vacuum-separated ZrO2 (100) slab containing 6 cation planes and constructed from the non-centrosymmetric orthorhombic structure (space group Pca2_1), polar axis ∥ c, uncapped, 1×2 cell, Zr-site Sr doping in the surface cation plane, 1 Sr and 1 O vacancy per 51 Å² by r²SCAN on r²SCAN+rVV10 geometries (remark: the same calculation in r2SCAN+rVV10 missed its lab check; the doped film is only metastable with the dopants in the middle) → segregation energy from the film's middle (negative if favorable) -1.843 eV per Sr